According to RPBE at r²SCAN's lattice, C on Al's site next to Mg on Al's site in alpha-Al2O3 in R-3c (charge +3, C1 symmetry) (remark: the ground state's spin is unsure) has an average C–O bond length over 3 bonds to the defect C of 1.303 angstrom.